{"compound": "Al2Me6 adsorbed on α-cristobalite SiO2(101) with 4.9 single silanols per nm²", "system": "associative (non-dissociative) adsorption at 0.61 nm⁻²", "method": "r²SCAN+rVV10", "remark": "this method missed its lab check; partly dissociated, with a bond stretched by over 18%", "energy of adsorption, negative when adsorption is favorable [eV]": -0.73}
{"compound": "hexane adsorbed on hydroxylated α-Al2O3(0001), with 15.3 bridging OH per nm²", "system": "coverage 0.73 per nm², intact", "method": "r²SCAN+rVV10", "remark": "not checked against measurements", "energy of adsorption, negative when adsorption is favorable [eV]": -0.61}
{"compound": "AlCl3/Si(111):H, with each top-layer Si bonded to a single H", "system": "associative (non-dissociative) adsorption at 0.87 nm⁻²", "method": "RPBE-D3//r²SCAN+rVV10", "remark": "not checked against measurements; counts from the monomer, though the vapour can be largely dimers", "energy of adsorption, negative when adsorption is favorable [eV]": -0.61}
{"compound": "atomic Br adsorbed on hydroxylated monoclinic HfO2(-111), with 2.3 terminal OH and 2.3 bridging OH per nm²", "system": "0.76 adsorbates per nm²", "method": "RPBE-D3//r²SCAN+rVV10", "remark": "not checked against measurements", "energy of adsorption, negative when adsorption is favorable [eV]": -0.84, "ΔE_ads relative to ½ Br2(g) [eV]": 0.28}